* La₃AgSiS₇ (space group P6₃), p-type conduction: r2SCAN+SOC thermoelectric power at 300 K and a carrier density of 1e+18 cm⁻³ 621 μV/K, thermoelectric power at 300 K and a carrier density of 1e+19 cm⁻³ 424 μV/K, thermoelectric power at 300 K and a carrier density of 1e+20 cm⁻³ 238 μV/K, thermoelectric power at 300 K and a carrier density of 1e+21 cm⁻³ 81 μV/K
* C₄H₁₂N₁₂Na₂O₆ (space group C2/m), p-type conduction: HSE06+SOC thermoelectric power at 300 K and a carrier density of 1e+18 cm⁻³ 698 μV/K, thermoelectric power at 300 K and a carrier density of 1e+19 cm⁻³ 500 μV/K, thermoelectric power at 300 K and a carrier density of 1e+20 cm⁻³ 300 μV/K, thermoelectric power at 300 K and a carrier density of 1e+21 cm⁻³ 93 μV/K
* Rb₃Er(PO₄)₂ (space group P3̄m1), negative charge carriers (e⁻): HSE06 thermoelectric power at 300 K and a carrier density of 1e+18 cm⁻³ -392 μV/K, thermoelectric power at 300 K and a carrier density of 1e+19 cm⁻³ -202 μV/K, thermoelectric power at 300 K and a carrier density of 1e+20 cm⁻³ -62 μV/K
* titanium pyrophosphate (TiP₂O₇) (space group Pa3̄), p-type conduction: r2SCAN+SOC (remark: The holes are so heavy that they may hop rather than move in bands, which the calculation assumes) thermoelectric power at 300 K and a carrier density of 1e+18 cm⁻³ 796 μV/K, thermoelectric power at 300 K and a carrier density of 1e+19 cm⁻³ 597 μV/K, thermoelectric power at 300 K and a carrier density of 1e+20 cm⁻³ 399 μV/K, thermoelectric power at 300 K and a carrier density of 1e+21 cm⁻³ 198 μV/K
* defect chalcopyrite cadmium gallium telluride, negative charge carriers (e⁻): r2SCAN+SOC thermoelectric power at 300 K and a carrier density of 1e+18 cm⁻³ -458 μV/K, thermoelectric power at 300 K and a carrier density of 1e+19 cm⁻³ -270 μV/K, thermoelectric power at 300 K and a carrier density of 1e+20 cm⁻³ -120 μV/K, thermoelectric power at 300 K and a carrier density of 1e+21 cm⁻³ -47 μV/K
* KCu3Te2 (space group C2/m), electrons: HSE06+SOC thermoelectric power at 300 K and a carrier density of 1e+18 cm⁻³ -290 μV/K, thermoelectric power at 300 K and a carrier density of 1e+19 cm⁻³ -146 μV/K, thermoelectric power at 300 K and a carrier density of 1e+20 cm⁻³ -112 μV/K, thermoelectric power at 300 K and a carrier density of 1e+21 cm⁻³ -27 μV/K
* hexagonal Li3P (space group P63/mmc), holes: r2SCAN+SOC (remark: The undoped crystal's own electrons and holes change the coefficient by 10 μV/K or more up to 10¹⁸ per cm³ at 900 K, and the second set's often at heavier doping and lower temperature too. Those values hang on the gap, and on giving electrons and holes the same relaxation time. r2SCAN usually makes a gap too narrow. HSE06 gives these bands a gap of 1.28 eV) thermoelectric power at 300 K and a carrier density of 1e+18 cm⁻³ 576 μV/K, thermoelectric power at 300 K and a carrier density of 1e+19 cm⁻³ 379 μV/K, thermoelectric power at 300 K and a carrier density of 1e+20 cm⁻³ 194 μV/K, thermoelectric power at 300 K and a carrier density of 1e+21 cm⁻³ 52 μV/K
* HgZnTe₂ (space group Pmn2₁), p-type conduction: r2SCAN+SOC (remark: The undoped crystal's own electrons and holes change the coefficient by 10 μV/K or more up to 10¹⁸ per cm³ at 600 K and up to 10¹⁹ at 900 K, and the second set's often at heavier doping and lower temperature too. Those values, of which some even have their sign reversed, hang on the gap, and on giving electrons and holes the same relaxation time. r2SCAN usually makes a gap too narrow. HSE06 gives these bands a gap of 0.69 eV) thermoelectric power at 300 K and a carrier density of 1e+18 cm⁻³ 390 μV/K, thermoelectric power at 300 K and a carrier density of 1e+19 cm⁻³ 217 μV/K, thermoelectric power at 300 K and a carrier density of 1e+20 cm⁻³ 96 μV/K, thermoelectric power at 300 K and a carrier density of 1e+21 cm⁻³ 22 μV/K
* GaSiO₃ (space group P3̄1m), p-type conduction: HSE06+SOC thermoelectric power at 300 K and a carrier density of 1e+18 cm⁻³ 471 μV/K, thermoelectric power at 300 K and a carrier density of 1e+19 cm⁻³ 277 μV/K, thermoelectric power at 300 K and a carrier density of 1e+20 cm⁻³ 110 μV/K, thermoelectric power at 300 K and a carrier density of 1e+21 cm⁻³ 53 μV/K
* AgHg₂InS₄ (space group Cm), p-type conduction: HSE06+SOC thermoelectric power at 300 K and a carrier density of 1e+18 cm⁻³ 492 μV/K, thermoelectric power at 300 K and a carrier density of 1e+19 cm⁻³ 298 μV/K, thermoelectric power at 300 K and a carrier density of 1e+20 cm⁻³ 134 μV/K, thermoelectric power at 300 K and a carrier density of 1e+21 cm⁻³ 49 μV/K
* alpha-strontium cyanamide (space group Pnma), negative charge carriers (e⁻): HSE06+SOC thermoelectric power at 300 K and a carrier density of 1e+18 cm⁻³ -444 μV/K, thermoelectric power at 300 K and a carrier density of 1e+19 cm⁻³ -250 μV/K, thermoelectric power at 300 K and a carrier density of 1e+20 cm⁻³ -91 μV/K, thermoelectric power at 300 K and a carrier density of 1e+21 cm⁻³ -21 μV/K
* K₄ZnAs₂ (space group R3̄m), p-type conduction: r2SCAN+SOC (remark: The undoped crystal's own electrons and holes change the coefficient by 10 μV/K or more up to 10¹⁸ per cm³ at 900 K, and the second set's often at heavier doping and lower temperature too. Those values hang on the gap, and on giving electrons and holes the same relaxation time. r2SCAN usually makes a gap too narrow. HSE06 gives these bands a gap of 1.41 eV) thermoelectric power at 300 K and a carrier density of 1e+18 cm⁻³ 768 μV/K, thermoelectric power at 300 K and a carrier density of 1e+19 cm⁻³ 569 μV/K, thermoelectric power at 300 K and a carrier density of 1e+20 cm⁻³ 371 μV/K, thermoelectric power at 300 K and a carrier density of 1e+21 cm⁻³ 172 μV/K
* CuAu-ordered CuInTe2 (space group P-4m2), electrons: HSE06+SOC thermoelectric power at 300 K and a carrier density of 1e+18 cm⁻³ -313 μV/K, thermoelectric power at 300 K and a carrier density of 1e+19 cm⁻³ -154 μV/K, thermoelectric power at 300 K and a carrier density of 1e+20 cm⁻³ -49 μV/K
* ilmenite sodium antimonate (space group R3̄), p-type conduction: r2SCAN+SOC (remark: The holes are so heavy that they may hop rather than move in bands, which the calculation assumes) thermoelectric power at 300 K and a carrier density of 1e+18 cm⁻³ 820 μV/K, thermoelectric power at 300 K and a carrier density of 1e+19 cm⁻³ 621 μV/K, thermoelectric power at 300 K and a carrier density of 1e+20 cm⁻³ 423 μV/K, thermoelectric power at 300 K and a carrier density of 1e+21 cm⁻³ 227 μV/K
* IrPTe (space group Pbca), p-type conduction: HSE06+SOC thermoelectric power at 300 K and a carrier density of 1e+18 cm⁻³ 577 μV/K, thermoelectric power at 300 K and a carrier density of 1e+19 cm⁻³ 380 μV/K, thermoelectric power at 300 K and a carrier density of 1e+20 cm⁻³ 191 μV/K, thermoelectric power at 300 K and a carrier density of 1e+21 cm⁻³ 51 μV/K
* Rb2SnCl6 (space group Fm-3m), holes: HSE06+SOC thermoelectric power at 300 K and a carrier density of 1e+18 cm⁻³ 717 μV/K, thermoelectric power at 300 K and a carrier density of 1e+19 cm⁻³ 519 μV/K, thermoelectric power at 300 K and a carrier density of 1e+20 cm⁻³ 324 μV/K, thermoelectric power at 300 K and a carrier density of 1e+21 cm⁻³ 138 μV/K